reaction Ru(cod)(CO)3(g) + 19 O3(g) → Ru(s) + 11 CO2(g) + 6 H2(g) + 19 O2(g), cod: 1,5-cyclooctadiene by ωB97M-V with measured sublimation enthalpies (remark: this method missed its lab check) => enthalpy change of the reaction at 298 K -76.36 eV
cubic Ta in Im-3m, No. 229 by r2SCAN + Boltzmann transport with electron-phonon scattering => intrinsic (phonon-limited) resistivity ρ at 295 K 13.9 μΩ cm, phonon-limited electron mean free path at 295 K, calculated as ρλ divided by the phonon-limited resistivity 3.11 nm